DFT results

| Crystal | Space group | Case | Functional | Remark | Result | experiment |
|---|---|---|---|---|---|---|
| HgO | P3₂21 | (101̄0) plane strained biaxially by -1.5% | HSE06+D3 | - | calculated VBM–CBM gap 2.59 eV | unstrained HgO (Pnma): band gap 2.15 eV (300 K) |
| MnRuRhGe | F4̄3m | (001) plane strained biaxially by -1% | r2SCAN | - | near-Fermi-level density of states (DOS, window half-width ≈ 0.2 eV) 0.539 states/eV per atom; Fermi-surface average of vF 2.803 10⁵ m/s; near-EF spin polarization 88.28 %; largest on-site spin moment 3.567 μ_B; strain-induced change in total energy 2.819 meV per atom; mean in-plane stress (negative in compression) -3.141 GPa | - |
| ordered PbSe₀.₆Te₀.₄ | C2/m | external pressure of 1.5 GPa | HSE06 | - | calculated minimum vertical band gap 0.876 eV | - |
| Hf₃PN | Cmcm | - | HISS | - | calculated VBM–CBM gap 0.00 eV | - |
| ordered Hg₀.₆Zn₀.₄Se | R3m | - | PET-MAD-S 1.6 (machine-learned potential) | - | Hill shear modulus 17.95 GPa; Young's modulus (Voigt–Reuss–Hill average) 48.16 GPa; elastic stiffness coefficient c11 75.05 GPa; elastic stiffness coefficient c12 36.41 GPa; elastic stiffness coefficient c13 34.73 GPa; elastic stiffness coefficient c33 97.57 GPa | - |
| Sr₂GeO₂Se₂ | C2/m | - | PBEsol | - | mean atomic volume 19.7 Å³/atom | - |
| MoB₄ | Immm | - | PET-OMat-S (machine-learned potential) | - | compression modulus 248 GPa | - |
| ZnIrF₆ | R3̄ | - | LDA | doubtful: the smearing may have much effect on the result | largest on-site spin moment 0.554 μ_B | - |